TiSi(101)/Si(001) interface with Ge substituted for Si (1.69 × 10¹⁴ atoms per square centimeter) was studied in DFT (r2SCAN) (remark: an idealized interface; this method failed its lab check), where its energy change on moving the impurity from the main interface site to a substitutional site in the silicon interior equals 0.05 eV, its energy at the substitutional site in the seventh Si atomic layer relative to the main interface site equals 0.04 eV, its E_rel (substitutional, Si atomic layer 3, main interface site = 0) equals 0.03 eV, its dopant energy on the Si lattice site in the second Si atomic layer from the interface, relative to the primary interface site equals 0.01 eV, its site energy w.r.t. the main interface site (substitutional, 1st Si atomic layer) equals 0.11 eV and its energy on the Si site in the first atomic layer of TiSi relative to the main interface site equals 0.00 eV.
Within hybrid DFT (HSE06), Ti5Si3(0001)/Si(111) interface with Sb substituted for Si (1.95 × 10¹⁴ atoms per square centimeter) (remark: the contact is strongly strained; a lone dopant may differ; an idealized interface; the same calculation in r2SCAN failed its lab check) is found to have an energy change on moving the impurity from the main interface site to a substitutional site in the silicon interior of 1.14 eV, an E_rel (substitutional, Si atomic layer 3, main interface site = 0) of 0.37 eV, a dopant energy on the Si lattice site in the second Si atomic layer from the interface, relative to the primary interface site of 0.00 eV and a ΔE (substituting for Si in bulk Ti5Si3, relative to the main interface site) of 0.41 eV.
Mg in place of Ga or In at the interface of In0.25Ga0.75N on GaN(0001) (2.85×10¹⁴ per cm²) was studied in DFT (r2SCAN), where its ΔE (substituting for Ga in bulk In0.25Ga0.75N, relative to the main interface site) equals -0.02 eV and its ΔE (substituting for In in bulk In0.25Ga0.75N, relative to the main interface site) equals -0.02 eV.
PtGe2(100)/Ge(001) interface with Ga substituted for Ge (1.55 × 10¹⁴ atoms per square centimeter) was studied in DFT (r2SCAN) (remark: the contact is strongly strained; an idealized interface; this method failed its lab check), where its E(Ge site, PtGe2 atomic layer 3) − E(main interface site) equals 0.16 eV and its ΔE (substituting for Ge in bulk PtGe2, relative to the main interface site) equals 0.16 eV.
Within hybrid DFT (HSE06), Sb in place of As at the interface of TiN(001) on In0.5Ga0.5As(001) (1.44×10¹⁴ per cm²) (remark: an idealized interface; the same calculation in r2SCAN failed its lab check on Si and Ge) is found to have a ΔE (substituting for As in bulk In0.5Ga0.5As, relative to the main interface site) of 0.37 eV, an E(As site, In0.5Ga0.5As atomic layer 3) − E(main interface site) of 0.07 eV and an energy on the As site in the first atomic layer of In0.5Ga0.5As relative to the main interface site of 0.00 eV.
aluminum occupying Ge or Si lattice sites at the interface of Si0.75Ge0.25 on (001)-oriented silicon (1.69 × 10¹⁴ atoms per square centimeter) was studied in DFT (r2SCAN) (remark: the alloy is an ordered stand-in), where its energy difference ΔE (Ge site in the 2nd Si0.75Ge0.25 atomic plane minus main interfacial site) equals 0.05 eV, its energy difference ΔE (Si site in the 2nd Si0.75Ge0.25 atomic plane minus main interfacial site) equals 0.00 eV and its ΔE (substituting for Si in bulk Si0.75Ge0.25, relative to the main interface site) equals -0.04 eV.
Within DFT (r2SCAN), Cd in place of Ga or In at the interface of In0.5Ga0.5P on GaAs(001) (1.56×10¹⁴ per cm²) is found to have a ΔE (substituting for In in bulk In0.5Ga0.5P, relative to the main interface site) of 0.29 eV and a ΔE (substituting for Ga in bulk In0.5Ga0.5P, relative to the main interface site) of 0.15 eV.
substitutional Bi on the As site at the In0.25Ga0.75As/GaAs(001) interface (1.56 × 10¹⁴ atoms per square centimeter) was studied in DFT (r2SCAN), where its ΔE (substituting for As in bulk GaAs, relative to the main interface site) equals 0.01 eV, its energy change on moving the impurity from the main interface site to the arsenic site in the eighth atomic layer of GaAs equals 0.01 eV, its relative energy E_rel at the arsenic site in the 4th atomic plane of GaAs (main interface site as reference) equals 0.00 eV, its energy difference ΔE (As site in the 2nd GaAs atomic plane minus main interfacial site) equals 0.00 eV, its energy on the As site in the first atomic layer of In0.25Ga0.75As relative to the main interface site equals 0.04 eV and its ΔE (substituting for As in bulk In0.25Ga0.75As, relative to the main interface site) equals 0.03 eV.
Cl as an interstitial at the interface of WSi2(110) on Si(001) (1.12×10¹⁴ per cm²) was studied in DFT (r2SCAN) (remark: another sort of site lies lower; an idealized interface; this method failed its lab check), where its energy of an interstitial in bulk Si relative to the main interface site equals 2.73 eV, its interfacial interstitial energy relative to the main interface site equals 0.00 eV, its energy on the Si site in the first atomic layer of WSi2 relative to the main interface site equals -0.16 eV, its interstitial energy in the WSi2 interior with respect to the main interface site equals 8.71 eV and its ΔE (substituting for Si in bulk WSi2, relative to the main interface site) equals 4.43 eV.
Within DFT (r2SCAN), Pd dopant on the interfacial Ni site of the NiSi2(110)/Si(110) contact (1.59 × 10¹⁴ atoms per square centimeter) (remark: another sort of site lies lower; an idealized interface; this method failed its lab check) is found to have an energy of an interstitial in bulk Si relative to the main interface site of 1.38 eV, an energy on the Si site in the first atomic layer of NiSi2 relative to the main interface site of -0.15 eV, an energy on the Ni site in the first atomic layer of NiSi2 relative to the main interface site of 0.00 eV, an energy difference ΔE (Ni site in the 2nd NiSi2 atomic plane minus main interfacial site) of 0.34 eV, an energy difference ΔE (Si site in the 2nd NiSi2 atomic plane minus main interfacial site) of -0.12 eV and a ΔE (substituting for Ni in bulk NiSi2, relative to the main interface site) of 0.33 eV.
Within DFT (r2SCAN), the GeO2/Ge(001) heterojunction with P replacing an interfacial Ge atom (1.55 × 10¹⁴ atoms per square centimeter) (remark: a nearly equal site gives another shift; energies inside the insulator are largely the cost of charging the slab; an idealized interface; this method failed its lab check) is found to have an energy change on moving the impurity from the main interface site to a substitutional site in the germanium interior of 1.53 eV, an energy at the substitutional site in the sixth Ge atomic layer relative to the main interface site of 1.54 eV, an E_rel (substitutional, Ge atomic layer 3, main interface site = 0) of 1.56 eV, a site energy w.r.t. the main interface site (substitutional, 1st Ge atomic layer) of 1.15 eV, a site preference energy for Ge substitution in the interface, measured from the main interface site of 0.00 eV and a ΔE (substituting for Ge in bulk GeO2, relative to the main interface site) of 0.54 eV.
Within DFT (r2SCAN), N substituting for As or P at the In0.5Ga0.5P/GaAs(001) interface (1.56 × 10¹⁴ atoms per square centimeter) is found to have a ΔE (substituting for As in bulk GaAs, relative to the main interface site) of 0.25 eV, an energy for As-site substitution in the seventh GaAs atomic plane with respect to the main interfacial site of 0.26 eV, an E(As site, GaAs atomic layer 3) − E(main interface site) of 0.26 eV, an energy on the As site in the first atomic layer of GaAs relative to the main interface site of 0.09 eV, an energy difference ΔE (P site in the 2nd In0.5Ga0.5P atomic plane minus main interfacial site) of 0.00 eV and a ΔE (substituting for P in bulk In0.5Ga0.5P, relative to the main interface site) of 0.01 eV.
Within DFT (r2SCAN), TiGe2(010)/Ge(001) interface with S substituted for Ge (1.24 × 10¹⁴ atoms per square centimeter) (remark: the contact is strongly strained; an idealized interface; this method failed its lab check) is found to have an energy change on moving the impurity from the main interface site to a substitutional site in the germanium interior of 3.19 eV, an energy at the substitutional site in the seventh Ge atomic layer relative to the main interface site of 3.03 eV, an E_rel (substitutional, Ge atomic layer 3, main interface site = 0) of 2.04 eV, a site energy w.r.t. the main interface site (substitutional, 1st Ge atomic layer) of 0.71 eV, an energy on the Ge site in the first atomic layer of TiGe2 relative to the main interface site of 0.00 eV and an energy difference ΔE (Ge site in the 2nd TiGe2 atomic plane minus main interfacial site) of 0.17 eV.
SiO2 layer on 4H-SiC(0001) with Si replaced by V at the interface (1.74 × 10¹⁴ atoms per square centimeter) was studied in DFT (r2SCAN) (remark: energies inside the oxide are probably several eV too high; an idealized interface; this method failed its lab check), where its relative energy of the dopant on a bulk-like Si site in 4H-SiC, referenced to the main interface site equals 0.78 eV, its energy difference between the impurity on an Si site in the fifth atomic layer of 4H-SiC and at the main interface site, E_layer 5 − E_interface equals 0.78 eV, its relative energy of the substitutional impurity on the Si site in the third atomic layer of 4H-SiC, referenced to the main interface site equals 0.67 eV, its E(Si site, 1st atomic layer of 4H-SiC) − E(main interface site) equals 0.00 eV, its site preference energy for Si substitution in the interface, measured from the main interface site equals 0.31 eV and its ΔE (substituting for Si in bulk SiO2, relative to the main interface site) equals 0.83 eV.
Se_(Ge,Si) at the C49-TiSi2(010)/Si0.5Ge0.5(001) interface (1.62 × 10¹⁴ atoms per square centimeter) was studied in DFT (r2SCAN) (remark: a lone dopant may differ; an idealized interface; this method failed its lab check), where its E_bulk − E_interface for a substitutional dopant on the Si site of C49-TiSi2, with E_interface taken at the main interface site equals 2.63 eV.
O on an interstitial site at the C54-TiSi2(111)/Si(001) interface (1.12 × 10¹⁴ atoms per square centimeter) was studied in hybrid DFT (HSE06) (remark: an idealized interface; the same calculation in r2SCAN failed its lab check), where its energy of an interstitial in bulk Si relative to the main interface site equals 0.74 eV, its interfacial interstitial energy relative to the main interface site equals 0.00 eV and its interstitial impurity energy in bulk C54-TiSi2 relative to the main interface site equals 2.48 eV.
Within hybrid DFT (HSE06), As in place of Si at the interface of Al(001) on Si(001) (1.69×10¹⁴ per cm²) (remark: the contact is strongly strained; a lone dopant may differ; an idealized interface; the same calculation in r2SCAN failed its lab check) is found to have an energy change on moving the impurity from the main interface site to a substitutional site in the silicon interior of 1.50 eV, an E_rel (substitutional, Si atomic layer 3, main interface site = 0) of 0.81 eV and a site energy w.r.t. the main interface site (substitutional, 1st Si atomic layer) of 0.00 eV.
the Si-on-Si0.75Ge0.25(001) heterojunction with Bi incorporated on an interfacial Ge or Si lattice site (1.66 × 10¹⁴ atoms per square centimeter) was studied in DFT (r2SCAN) (remark: the alloy is an ordered stand-in), where its ΔE (substituting for Si in bulk Si0.75Ge0.25, relative to the main interface site) equals 0.06 eV, its ΔE (substituting for Ge in bulk Si0.75Ge0.25, relative to the main interface site) equals 0.01 eV, its substitutional impurity energy on the silicon site in the sixth atomic plane of Si0.75Ge0.25, referenced to the principal interface site equals 0.05 eV, its E(Ge site, Si0.75Ge0.25 atomic layer 3) − E(main interface site) equals 0.00 eV, its energy difference ΔE (Ge site in the 2nd Si0.75Ge0.25 atomic plane minus main interfacial site) equals 0.00 eV and its energy on the Si site in the first atomic layer of Si0.75Ge0.25 relative to the main interface site equals 0.04 eV.
Within hybrid DFT (HSE06), Sn in place of Ge or Si at the interface of Si on Si0.75Ge0.25(001) (1.66×10¹⁴ per cm²) (remark: the alloy is an ordered stand-in) is found to have a ΔE (substituting for Si in bulk Si0.75Ge0.25, relative to the main interface site) of 0.01 eV, an energy on the Si site in the first atomic layer of Si0.75Ge0.25 relative to the main interface site of 0.01 eV, a dopant energy on the Si lattice site in the second Si atomic layer from the interface, relative to the primary interface site of 0.00 eV and an energy change on moving the impurity from the main interface site to a substitutional site in the silicon interior of 0.02 eV.
beryllium occupying Ge or Si lattice sites at the interface of Si0.5Ge0.5 on (111)-oriented silicon (1.95 × 10¹⁴ atoms per square centimeter) was studied in hybrid DFT (HSE06) (remark: the alloy is an ordered stand-in), where its energy change on moving the impurity from the main interface site to a substitutional site in the silicon interior equals 0.65 eV, its energy difference ΔE (Si site in the 2nd Si0.5Ge0.5 atomic plane minus main interfacial site) equals 0.00 eV and its ΔE (substituting for Si in bulk Si0.5Ge0.5, relative to the main interface site) equals -0.06 eV.
Within hybrid DFT (HSE06), interstitial Cu at the SiO2/Si0.75Ge0.25(001) interface (1.66 × 10¹⁴ atoms per square centimeter) (remark: a nearly equal site gives another shift; energies inside the oxide are probably several eV too high; an idealized interface; this method failed its lab check) is found to have an interstitial energy in the Si0.75Ge0.25 interior with respect to the main interface site of -0.10 eV, an interfacial interstitial energy relative to the main interface site of 0.00 eV and an interstitial energy in the SiO2 interior with respect to the main interface site of 1.37 eV.
Within DFT (r2SCAN), Se-for-Si substitution at the TiSi2(010)/Si(001) interface, TiSi2 in the C54 phase (1.35 × 10¹⁴ atoms per square centimeter) (remark: the contact is strongly strained; an idealized interface; this method failed its lab check) is found to have an energy change on moving the impurity from the main interface site to a substitutional site in the silicon interior of 2.20 eV, an energy at the substitutional site in the seventh Si atomic layer relative to the main interface site of 2.16 eV, an E_rel (substitutional, Si atomic layer 3, main interface site = 0) of 0.32 eV, a dopant energy on the Si lattice site in the second Si atomic layer from the interface, relative to the primary interface site of 0.49 eV, a site energy w.r.t. the main interface site (substitutional, 1st Si atomic layer) of 0.04 eV and a substitutional impurity energy on the Si site in the second atomic layer of C54-TiSi2, relative to the main interface site of 0.00 eV.
germanium substituting for gallium at the Pt(311)/GaN(10-10) interface (2.02 × 10¹⁴ atoms per square centimeter) was studied in hybrid DFT (HSE06) (remark: a lone dopant may differ; an idealized interface; the same calculation in r2SCAN failed its lab check on Si and Ge), where its ΔE (substituting for Ga in bulk GaN, relative to the main interface site) equals 1.92 eV, its E(Ga site, GaN atomic layer 3) − E(main interface site) equals 0.45 eV, its energy difference ΔE (Ga site in the 2nd GaN atomic plane minus main interfacial site) equals 0.09 eV and its energy on the Ga site in the first atomic layer of GaN relative to the main interface site equals 0.00 eV.
Si→As substitution at the TiC(111)∥4H-SiC(0001) interface (3.05 × 10¹⁴ atoms per square centimeter) was studied in DFT (r2SCAN) (remark: a lone dopant may differ; an idealized interface; this method failed its lab check on Si and Ge), where its relative energy of the dopant on a bulk-like Si site in 4H-SiC, referenced to the main interface site equals 2.11 eV, its energy difference between the impurity on an Si site in the fifth atomic layer of 4H-SiC and at the main interface site, E_layer 5 − E_interface equals 1.79 eV, its relative energy of the substitutional impurity on the Si site in the third atomic layer of 4H-SiC, referenced to the main interface site equals 1.36 eV and its E(Si site, 1st atomic layer of 4H-SiC) − E(main interface site) equals 0.00 eV.
Ge in place of Si at the interface of Mo(110) on 4H-SiC(0001) (1.22×10¹⁴ per cm²) was studied in DFT (r2SCAN) (remark: an idealized interface; this method failed its lab check on Si and Ge), where its relative energy of the dopant on a bulk-like Si site in 4H-SiC, referenced to the main interface site equals 0.41 eV, its energy difference between the impurity on an Si site in the fifth atomic layer of 4H-SiC and at the main interface site, E_layer 5 − E_interface equals 0.38 eV, its relative energy of the substitutional impurity on the Si site in the third atomic layer of 4H-SiC, referenced to the main interface site equals 0.31 eV and its E(Si site, 1st atomic layer of 4H-SiC) − E(main interface site) equals 0.00 eV.
Within DFT (r2SCAN), interstitial H at the interface between SiO2 and Si(110), modelled as graded (1.59 × 10¹⁴ atoms per square centimeter) (remark: another sort of site lies lower; energies inside the oxide are probably several eV too high; an idealized interface; this method failed its lab check) is found to have an energy of an interstitial in bulk Si relative to the main interface site of 0.70 eV, a site preference energy for O substitution in the interface, measured from the main interface site of -0.54 eV, an interfacial interstitial energy relative to the main interface site of 0.00 eV, a ΔE (substituting for O in bulk SiO2, relative to the main interface site) of 1.29 eV and an interstitial energy in the SiO2 interior with respect to the main interface site of 1.33 eV.
Within DFT (r2SCAN), C in place of Si at the interface of CaF2 on Si(111) (1.95×10¹⁴ per cm²) (remark: an idealized interface; this method failed its lab check) is found to have an energy change on moving the impurity from the main interface site to a substitutional site in the silicon interior of 0.02 eV, an energy at the substitutional site in the sixth Si atomic layer relative to the main interface site of 0.01 eV, an E_rel (substitutional, Si atomic layer 3, main interface site = 0) of 0.00 eV, a dopant energy on the Si lattice site in the second Si atomic layer from the interface, relative to the primary interface site of 0.53 eV and a site energy w.r.t. the main interface site (substitutional, 1st Si atomic layer) of 0.48 eV.
substitutional C on the As site at the Al0.5Ga0.5As/GaAs(001) interface (1.56 × 10¹⁴ atoms per square centimeter) was studied in hybrid DFT (HSE06), where its ΔE (substituting for As in bulk GaAs, relative to the main interface site) equals 0.21 eV, its energy on the As site in the first atomic layer of GaAs relative to the main interface site equals 0.13 eV, its energy difference ΔE (As site in the 2nd Al0.5Ga0.5As atomic plane minus main interfacial site) equals 0.00 eV and its ΔE (substituting for As in bulk Al0.5Ga0.5As, relative to the main interface site) equals 0.07 eV.
P in place of Si at the interface of Er3Si5(11-21) on Si(001) (1.69×10¹⁴ per cm²) was studied in DFT (r2SCAN) (remark: a lone dopant may differ; an idealized interface; this method failed its lab check), where its energy change on moving the impurity from the main interface site to a substitutional site in the silicon interior equals 1.34 eV, its energy at the substitutional site in the seventh Si atomic layer relative to the main interface site equals 1.23 eV, its E_rel (substitutional, Si atomic layer 3, main interface site = 0) equals 0.85 eV, its site energy w.r.t. the main interface site (substitutional, 1st Si atomic layer) equals 0.49 eV, its interfacial interstitial energy relative to the main interface site equals 0.09 eV and its energy on the Si site in the first atomic layer of Er3Si5 relative to the main interface site equals 0.00 eV.
As substituting for Si at the Si(001)/SiO2 interface (dimer-containing model) (1.69 × 10¹⁴ atoms per square centimeter) was studied in DFT (r2SCAN) (remark: energies inside the oxide are probably several eV too high; an idealized interface; this method failed its lab check), where its energy change on moving the impurity from the main interface site to a substitutional site in the silicon interior equals 0.10 eV, its energy at the substitutional site in the sixth Si atomic layer relative to the main interface site equals 0.14 eV, its E_rel (substitutional, Si atomic layer 3, main interface site = 0) equals 0.14 eV, its dopant energy on the Si lattice site in the second Si atomic layer from the interface, relative to the primary interface site equals 0.00 eV, its site energy w.r.t. the main interface site (substitutional, 1st Si atomic layer) equals 1.49 eV and its ΔE (substituting for Si in bulk SiO2, relative to the main interface site) equals 6.49 eV.
Within DFT (r2SCAN), Sb_P at the Au(001)/InP(001) interface (1.43 × 10¹⁴ atoms per square centimeter) (remark: an idealized interface; this method failed its lab check on Si and Ge) is found to have a ΔE (substituting for P in bulk InP, relative to the main interface site) of 0.18 eV, a substitutional impurity energy on the phosphorus site in the sixth atomic plane of InP, referenced to the principal interface site of 0.18 eV, a relative energy E_rel at the phosphorus site in the 4th atomic plane of InP (main interface site as reference) of 0.16 eV and an energy difference ΔE (P site in the 2nd InP atomic plane minus main interfacial site) of 0.00 eV.
Within DFT (r2SCAN), Si_Al, Si_Ga or Si_In at the In0.5Al0.5As/In0.5Ga0.5As(001) interface (1.44 × 10¹⁴ atoms per square centimeter) is found to have an energy difference ΔE (In site in the 2nd In0.5Ga0.5As atomic plane minus main interfacial site) of 0.02 eV, a ΔE (substituting for Al in bulk In0.5Al0.5As, relative to the main interface site) of 0.30 eV and a ΔE (substituting for In in bulk In0.5Al0.5As, relative to the main interface site) of 0.23 eV.